Calculated properties

[HISS+SOC] monoclinic Ti2HgCl4 [C2/m, no. 12], at 2 gigapascals: calculated energy gap = 0.4 eV
[rigid-ion Morse (force field)] trigonal magnesium orthogermanate (Mg2GeO4) [P-3m1, no. 164]: isotropic shear modulus μ (Hill approximation) = 47.98 GPa, modulus of elasticity (Hill average) = 125.4 GPa, c11 = 146.3 GPa, c12 = 79.88 GPa, c13 = 62.09 GPa, c33 = 308.1 GPa; vs lab value: Mg2GeO4 (spinel, Fd-3m): shear modulus = 110 GPa (single crystal, 298 K)
[GGA-PBEsol] triclinic Al4S2TeSe3 [P1, no. 1]: isotropic aggregate VP = 3.896 km s⁻¹, transverse wave speed cT in a polycrystalline solid = 2.303 km s⁻¹, Debye temperature from elastic wave velocities = 260.1 K
[HSE] LuSc3N4 [P-6m2]: calculated Eg (direct) = 2.138 eV, hole effective mass (harmonic mean over directions) = 0.340 m₀
[r²SCAN] orthorhombic VIr (remark: without LO-TO splitting): maximum zone-center phonon frequency (no LO-TO splitting) = 350 cm-1
[r²SCAN] tetragonal La2W4SiGe3C2 [I4mm, no. 107], [110] axis strained by +1.6%, remaining dimensions unchanged: mean NN distance = 2.365 Å, minimum first-shell distance around Si = 2.514 Å, distance from silicon to the furthest atom in its first coordination sphere = 2.596 Å
[BLYP] tetragonal RbCsCaH4 [I4mm, no. 107]: heat of formation = -0.5 eV atom⁻¹
[mTASK] orthorhombic Pb3CdSSe3 [Imm2, no. 44], +1% (001) biaxial strain, out-of-plane dimension fixed: calculated energy gap = 1.8 eV
[r²SCAN] monoclinic MgH4O2Br2 [C2/m, no. 12]: average distance from the Br site to its 2 nearest neighbors = 2.360 Å
[DFT-LDA] tetragonal ZrCdGa2 [P4/mmm, no. 123] (remark: doubtful): average vF = 7.466 10⁵ m/s
[PBEsol+D3(BJ)] orthorhombic Mg5S3Te2 [Imm2, no. 44]: heat of formation = -1.2 eV atom⁻¹
[r²SCAN] CrB-type ZrAl [Cmcm]: density of electronic states g(E) within roughly 0.2 eV on either side of the Fermi level = 0.612 states/eV per atom